3C-silicon carbide, Fe at the C position (Fe_C), net charge +3 e, 3 unpaired e⁻, Fe relaxed off-site as in an interstitial-vacancy complex / HSE06 (partly with r2SCAN force constants) + T-matrix (remark: not checked against measurements; the defect's scattering is probably a little low; a charged defect's resonance can depend on the cell's size; leaves out scattering by the defect's spin or reorientation; from a small supercell, whose images affect the defect strongly) / minimum resonant phonon-scattering frequency, sharp or broad, from the phase shifts δ(ω) 4.0 THz
α-alumina, Cr at the Al position (Cr_Al), q = -1, spin state 2S = 4 / PBEsol (partly with r2SCAN force constants) + T-matrix (remark: not checked against measurements; the defect's scattering is probably a little low; a charged defect's resonance can depend on the cell's size; leaves out scattering by the defect's spin or reorientation; sensitive to a small gap between the defect's levels) / minimum resonant phonon-scattering frequency, sharp or broad, from the phase shifts δ(ω) 5.1 THz
rutile tin dioxide in P4₂/mnm, Li at the Sn position (Li_Sn), q = -3 / HSE06 (partly with r2SCAN force constants) + T-matrix (remark: not checked against measurements; the defect's scattering is probably a little low; a charged defect's resonance can depend on the cell's size) / minimum resonant phonon-scattering frequency, sharp or broad, from the phase shifts δ(ω) 3.1 THz
wurtzite aluminum nitride in P6₃mc, interstitial Fe atom (Feᵢ), q = +2 / r2SCAN + T-matrix (remark: not checked against measurements; the defect's scattering is probably a little low; a charged defect's resonance can depend on the cell's size) / minimum resonant phonon-scattering frequency, sharp or broad, from the phase shifts δ(ω) 7.0 THz
zinc-blende AlP in F-43m, interstitial Si, charge +2 / HSE06 (partly with r2SCAN force constants) + T-matrix (remark: not checked against measurements; the defect's scattering is probably a little low; a charged defect's resonance can depend on the cell's size; rough, as an atom is too loosely held to be harmonic) / minimum resonant phonon-scattering frequency, sharp or broad, from the phase shifts δ(ω) 1.3 THz
zinc-blende InP in F-43m, C on In's site, neutral, 1 unpaired electron, C relaxed off the site / HSE06 (partly with r2SCAN force constants) + T-matrix (remark: not checked against measurements; leaves out scattering by the defect's spin or reorientation) / minimum resonant phonon-scattering frequency, sharp or broad, from the phase shifts δ(ω) 3.1 THz
rhombohedral indium gallium zinc oxide in R3m, Al at the In position (Al_In), ordered structure, neutral charge state / r2SCAN + T-matrix (remark: not checked against measurements; the real, disordered material conducts heat much less well) / minimum resonant phonon-scattering frequency, sharp or broad, from the phase shifts δ(ω) 4.1 THz
cubic magnesium oxide in Fm-3m, Cd at the Mg position (Cd_Mg), electrically neutral / HSE06 (partly with r2SCAN force constants) + T-matrix (remark: not checked against measurements) / minimum resonant phonon-scattering frequency, sharp or broad, from the phase shifts δ(ω) 4.4 THz
C in Fd-3m, interstitial Fe, charge +2 / HSE06 (partly with r2SCAN force constants) + T-matrix (remark: not checked against measurements; from a small supercell, whose images affect the defect strongly) / minimum resonant phonon-scattering frequency, sharp or broad, from the phase shifts δ(ω) 4.7 THz
silicon-I, substitutional Cu (Cu_Si), q = -1 / r2SCAN + T-matrix (remark: not checked against measurements; rough, as its electronic state depends on the k-points; sensitive to a small gap between the defect's levels) / minimum resonant phonon-scattering frequency, sharp or broad, from the phase shifts δ(ω) 2.5 THz
zincblende gallium arsenide, C at the Ga position (C_Ga), q = +1 / HSE06 (partly with r2SCAN force constants) + T-matrix (remark: not checked against measurements; the defect's scattering is probably a little low; a charged defect's resonance can depend on the cell's size) / minimum resonant phonon-scattering frequency, sharp or broad, from the phase shifts δ(ω) 3.7 THz
bixbyite indium oxide, H at the O position (H_O), q = +1 / r2SCAN + T-matrix (remark: not checked against measurements; the defect's scattering is probably a little low; a charged defect's resonance can depend on the cell's size; rough, as an atom is too loosely held to be harmonic) / minimum resonant phonon-scattering frequency, sharp or broad, from the phase shifts δ(ω) 2.0 THz
monoclinic hafnium oxide, O vacancy, threefold-coordinated O site, +2 charge state / r2SCAN + T-matrix (remark: not checked against measurements; the defect's scattering is probably a little low; a charged defect's resonance can depend on the cell's size; the host's anharmonic force constants fit less well than usual; a lower structure may have been missed; this charge state may not be the stable one) / minimum resonant phonon-scattering frequency, sharp or broad, from the phase shifts δ(ω) 5.3 THz
zinc-blende GeSi in F-43m, interstitial Cu, ordered model, charge +1 / PBEsol (partly with r2SCAN force constants) + T-matrix (remark: not checked against measurements; the real, disordered material conducts heat much less well) / minimum resonant phonon-scattering frequency, sharp or broad, from the phase shifts δ(ω) 1.6 THz
beta-gallium oxide in C2/m, Y at the Ga position (Y_Ga), neutral defect on the octahedrally coordinated Ga site / r2SCAN + T-matrix (remark: not checked against measurements) / minimum resonant phonon-scattering frequency, sharp or broad, from the phase shifts δ(ω) 2.6 THz
beta-silicon nitride, interstitial Pt atom (Ptᵢ), electrically neutral / HSE06 (partly with r2SCAN force constants) + T-matrix (remark: not checked against measurements; the change in the bonds probably reaches beyond the atoms calculated; this method makes the pure crystal's conductivity far too high) / minimum resonant phonon-scattering frequency, sharp or broad, from the phase shifts δ(ω) 1.8 THz